First-principles data

With r2SCAN + Landauer transport, we obtain for Al substituting for Rh at the asymmetric 52.2° grain boundary (3 -4 0)/(2 -11 10) (Σ75) in CsCl-type RhAl (lowest arrangement found, 6.01 antisite atoms per nm²) (remark: this method missed its lab check on pure metals' clean boundaries) an AR of 4.86 fΩ m², a mean reflection coefficient for electrons arriving from the (3 -4 0) grain of 67.1 %, a mean reflection coefficient for electrons arriving from the (2 -11 10) grain of 66.9 % and a Landauer conductance per unit area of 0.1380 ×10¹⁵ S/m². Calculations on C11b-WSi2 (212) twin with PBEsol + Landauer transport (remark: the same calculation in r2SCAN missed its lab check on pure metals' clean boundaries; sensitive to the cell, as the crystal has few channels) yield an AR of 14.3 fΩ m², an average probability of electron reflection of 68.6 % and a Landauer conductance per unit area of 0.04800 ×10¹⁵ S/m². Calculations on the Al-terminated θ-CuAl2(110)/Cl/Al2-terminated θ-CuAl2(110) junction with 11.5 Cl atoms/nm² (stack given from the bottom upwards, close-packed rows aligned) with LAK + Landauer transport (remark: the same calculation in r2SCAN missed its lab check on sharp joins of pure metals; an idealized interface; may not be converged; tunneling, so only an order of magnitude; a lower structure may exist) yield an AR of 2320 fΩ m², an average probability of electron reflection of 100 % and a Landauer conductance per unit area of 0.0004309 ×10¹⁵ S/m². Calculations on the D513 Ni2Al3(11-20) / 4 atomic planes of hcp Ru(0001) / D513 Ni2Al3(11-20) junction (written from the bottom layer up, lattice-matched with 2:11:2 surface cells, strains up to 3%, close-packed rows misoriented by 2° at the lower interface and 2° at the upper) with PBEsol + Landauer transport (remark: the same calculation in r2SCAN missed its lab check on sharp joins of pure metals; an idealized interface) yield an AR of 3.00 fΩ m², an average probability of electron reflection of 63.7 % and a Landauer conductance per unit area of 0.2120 ×10¹⁵ S/m². With r2SCAN + Landauer transport, we obtain for the Σ9 (111)/(-1-15)[1-10] asymmetric tilt grain boundary in fcc Rh (remark: this method missed its lab check) an AR of 0.349 fΩ m², a mean reflection coefficient for electrons arriving from the (111) grain of 42.5 %, a mean reflection coefficient for electrons arriving from the (-1-15) grain of 46.4 % and a Landauer conductance per unit area of 1.272 ×10¹⁵ S/m². With r2SCAN + Landauer transport, we obtain for the hcp Ru(0001) / about 10 Å of melt-quenched W2C / hcp Ru(0001) junction (lowest-energy of 3 small samples, layers listed bottom to top, close-packed rows parallel) (remark: this method missed its lab check on sharp joins of pure metals; a learned potential made the glass; the film has reacted with the leads) an AR of 2.26 fΩ m², an average probability of electron reflection of 79.3 % and a Landauer conductance per unit area of 0.3509 ×10¹⁵ S/m². Calculations on the bcc W(110) / MnP-type PtSi(010) junction (listed bottom to top, common cell with 14:3 surface unit cells, peak strain 1.8%, successive crystals' close-packed directions rotated 6°) with r2SCAN + Landauer transport (remark: this method missed its lab check on sharp joins of pure metals; an idealized interface; a lower structure may exist) yield an AR of 3.04 fΩ m², an electron reflection coefficient R (mean), bottom W side incidence of 74.3 %, an averaged electron reflection probability from the overlying PtSi side of 51.4 % and a Landauer conductance per unit area of 0.2068 ×10¹⁵ S/m². Calculations on the fcc Cu(111) / 4 atomic planes of rock-salt TaC(001) / fcc Cu(111) junction (listed from the bottom up, matched at 9:5:9 surface cells, strained by up to 1.3%, each crystal's close-packed rows turned from the last one's by 16° then 16°, the two leads aligned) with r2SCAN + Landauer transport (remark: this method missed its lab check on sharp joins of pure metals; an idealized interface) yield an AR of 2.02 fΩ m², an average probability of electron reflection of 69.2 % and a Landauer conductance per unit area of 0.3434 ×10¹⁵ S/m². With PBEsol + Landauer transport, we obtain for the C54 TiSi2(001) / 4 atomic planes of hcp Ru(0001) / C54 TiSi2(001) junction (listed from the bottom up, matched at 1:3:1 surface cells, strained by up to 1.4%, close-packed rows parallel, with a the shortest axis and c the longest) (remark: the same calculation in r2SCAN missed its lab check on sharp joins of pure metals; an idealized interface) an AR of 2.08 fΩ m², an average probability of electron reflection of 53.0 % and a Landauer conductance per unit area of 0.2554 ×10¹⁵ S/m². Calculations on the (11-21)[1-100] STGB in hcp Ru with r2SCAN + Landauer transport (remark: this method missed its lab check) yield an AR of 0.396 fΩ m², an average probability of electron reflection of 38.3 % and a Landauer conductance per unit area of 0.9689 ×10¹⁵ S/m². With PBEsol + Landauer transport, we obtain for the fcc Ir(111) / 4 atomic planes of rock-salt TiN(001) / fcc Ir(111) junction (listed from the bottom up, matched at 16:11:16 surface cells, strained by up to 2.4%, each crystal's close-packed rows turned from the last one's by 4° then 4°, the two leads aligned) (remark: the same calculation in r2SCAN missed its lab check on sharp joins of pure metals; an idealized interface; a lower structure may exist) an AR of 2.51 fΩ m², an average probability of electron reflection of 82.8 % and a Landauer conductance per unit area of 0.3307 ×10¹⁵ S/m². Calculations on Ir (fcc) GB Σ9 (552)/(-1-12) (asymmetric tilt about [1-10]) with PBEsol + Landauer transport (remark: the same calculation in r2SCAN missed its lab check) yield an AR of 0.588 fΩ m², a mean reflection coefficient for electrons arriving from the (552) grain of 53.9 %, a mean reflection coefficient for electrons arriving from the (-1-12) grain of 54.3 % and a Landauer conductance per unit area of 0.9199 ×10¹⁵ S/m².